DFT results

According to r2SCAN+rVV10, BCl3 on clean RuO2(110) (coverage 0.85 per nm², intact) (remark: the slab's magnetism is unchecked; the slab's magnetism is probably much exaggerated; at best metastable, as a reacted form is lower in r2SCAN+rVV10) has a min. d(Cl–Ru), adsorbate Cl to surface Ru of 2.42 Å, a min. d(B–O), adsorbate B to surface O of 1.48 Å and a largest B-Cl bond length change upon adsorption of 0.189 Å.